First-principles data

At the hybrid DFT (HSE06) level, Nb5W2 in I4/mmm (remark: doubtful: it includes the strain energy of another functional's geometry) shows a formation energy of -0.01 eV/atom.

At the DFT (r2SCAN) level, Ga on the Au site (Ga_Au) (next to 4 In and 4 Sb) in Au3In3BiSb2 in P3m1 (1 of 12 replaced) shows a lattice constant a of 4.598 Å, a lattice constant c of 12.80 Å, a mean distance from the doped site to its 8 nearest neighbours of 2.996 Å and a change in volume per atom of 1.750 %.

At the DFT (PBEsol) level, MgTiRhPt in P-42m shows a volume of 14.9 Å³/atom.

At the DFT (r2SCAN) level, OsRuP4 in P2/m shows a mean electron effective mass of 0.77 m_e.

At the DFT (PBEsol) level, Ge on the Cu site (Ge_Cu) (site 2 of 2) in famatinite-type Cu3AsSe4 (1 of 12 replaced) shows a substitution energy of 0.69 eV.

At the r²SCAN+D3(BJ) level, the V5Si (100) surface in Cmmm (8.1 Å thin film) shows a density of states within about 0.2 eV of the Fermi level of 0.888 states/eV per atom.

According to DD-r²SCANH, a neutral Cs-on-K antisite in Cs4KCuO2Se in P4/mmm (36-atom cell) has a calculated widest gap near the Fermi level of 3.389 eV and a calculated gap between filled and empty levels of 3.389 eV.

According to DFT (r2SCAN), the Na2Li2NpO5 (010) surface in Cm (6.7 Å thin film) has a largest spin moment on one atom of 1.286 μB.

According to DFT (PBEsol), the CaTi2N3 (010) surface in Immm (10.3 Å thin film) has a work function of 2.99 eV.

According to DFT (LDA), the MgS (10-10) surface in P6_3mc (3.5 Å thin film) has an electron affinity of 3.78 eV.

According to MACE-MPA-0 (machine-learned potential), μ-Nb7Fe6 has a bulk modulus of 184 GPa.

According to HLE16, a neutral N vacancy (2-fold site) in BaN3Cl in P21/m (30-atom cell) has a calculated widest gap near the Fermi level of 3.897 eV and a calculated gap between filled and empty levels of 0.633 eV.

According to DFT (r2SCAN), Li2TiN2 in P-3m1 has a formation energy of -1.23 eV/atom.

At the rev-vdW-DF2 level, the (110) surface of Sr2PtH6 in Cmce (5.1 Å film) (remark: doubtful: it includes the strain energy of another functional's geometry) shows a surface energy of 0.74 J/m2.

According to HSEsol, the Al5As3Sb2 (010) surface in Cm (6.2 Å thin film) has an ionization energy of 5.63 eV.

According to CAM-B3LYP, ZrGeO4 in I4_1/a has a calculated widest gap near the Fermi level of 9.128 eV and a calculated gap between filled and empty levels of 9.128 eV.